Simulation summary

crystal  space group  functional  result
PdRb₂I₃F  Amm2, #38  r2SCAN+rVV10  mean Bader atomic volume of rubidium 27.6 Å3; mean Bader atomic volume of palladium 24.1 Å3; mean Bader atomic volume of iodine 47.1 Å3; mean Bader atomic volume of fluorine 16.8 Å3
ScMnCoP2  I-4m2  r²SCAN  reflectance trough wavelength 670 nm; reflectance at the dip minimum 40 %
TmCaNaF₆  P3, #143  r2SCAN shifted to the HSE06 gap  refractive index at 589 nm (E ⊥ c) 1.50; index of refraction for c-polarized light (589 nm) 1.51
MgHfNiPt  F-43m  r²SCAN  abs. cross section per particle volume (small sphere in water, 400–700 nm) 22 μm²/μm³; abs. cross section per particle volume (small sphere in water, 700–1350 nm) 7.1 μm²/μm³
Co₄HfSi₂  P4₂/mnm, #136  r²SCAN  volume magnetization μ0M 0.73 T; DOS spin polarization at EF -22 %
PrP₅ (praseodymium pentaphosphide)  P2₁/m, #11  r²SCAN  effective mass of electrons 0.49 m_e
Rh₃Li₃GeO₈  R3̄m, #166  r²SCAN  number of 2p electrons per oxygen atom in filled states 5.0; O 2p-band center vs. VBM (occupied states) -4.46 eV
In₂BiLaSe₄  P2/m, #10  r2SCAN+rVV10 shifted to the HSE06 gap  computed absorption threshold measured from the band-gap energy 0.76 eV; photon energy hν at the 10 per micron onset of direct absorption 1.62 eV; direct absorption coefficient at 589 nm 35 per μm; ideal solar cell efficiency for a 0.5 μm thick absorber with direct absorption only 2.3 %